DyFeSi (P4/nmm): calculated and measured properties

### Lattice constant a
| source | value | notes |
|---|---|---|
| DFT (PBEsol) | 3.972 Å | calculated |
| experiment | 3.961 Å | PbFCl type |

### Lattice constant c
| source | value | notes |
|---|---|---|
| DFT (PBEsol) | 6.425 Å | calculated |
| experiment | 6.745 Å | PbFCl type |

### Net moment
| source | value | notes |
|---|---|---|
| HSE06 hybrid DFT | 1.852 μB/atom | calculated |
| DFT (PBEsol) | 1.704 μB/atom | calculated |
| HSEsol | 1.842 μB/atom | calculated |
| experiment | 1.73 μB | saturation moment per atom, PbFCl type |